DFT results

Ti3Ag3Au [Cmcm, No. 63], Cmcm order with 56% unlike pairs
functional: optB88-vdW
net spin moment: 0.06 μB per atom

MnGa2Se4 [I-4, No. 82], -0.5% uniaxial strain along [001]
functional: DFT-LDA
net spin moment: 0.71 μB per atom

Mn6Si [R-3m]
functional: HSE
remark: doubtful: the run may have ended in a false, metastable or unconverged electronic or spin state
net spin moment: 3.52 μB per atom

MnRh [Pm-3m]
functional: GGA-PBEsol
net spin moment: 2.02 μB per atom

SrCuBr4 [I4/mcm]
functional: r²SCAN
net spin moment: 0.17 μB per atom

FeCoPd6 [P4/mmm, No. 123], at 2.5 GPa
functional: GGA-PBEsol
net spin moment: 0.90 μB per atom

LaCeCu2Ge2 [P-6m2, No. 187]
functional: PBEsol+SOC
net spin moment: 0.14 μB per atom

NiCo2HfO6 [R3], +2.4% biaxial strain in the (0001) plane, other dimensions held
functional: GGA-PBEsol
remark: doubtful
net spin moment: 0.20 μB per atom

TaMnIr2 [P4/mmm], spins up-up-down
functional: DFT-LDA
net spin moment: 0.14 μB per atom

Fe2CoPd8 [C2/m, No. 12], on the lattice of Fe2CoNi8
functional: GGA-PBEsol
net spin moment: 0.84 μB per atom

Fe3Cd2B2 [Cmmm, No. 65]
functional: GGA-PBEsol
net spin moment: 0.60 μB per atom

Fe3Pt2 [P6_3/mmc, No. 194]
functional: PBEsol+SOC
net spin moment: 1.97 μB per atom

ReNiSn [F-43m, No. 216]
functional: r²SCAN
net spin moment: 0.97 μB per atom

Fe7Sn [I4/mmm], on the lattice of Fe7Ge
functional: r²SCAN
net spin moment: 2.28 μB per atom

RhCo6Al [P-6m2, No. 187]
functional: PBEsol+SOC
net spin moment: 1.12 μB per atom

TaCo2 [Fd-3m, No. 227], on the lattice of PuCo2
functional: r²SCAN
net spin moment: 1.17 μB per atom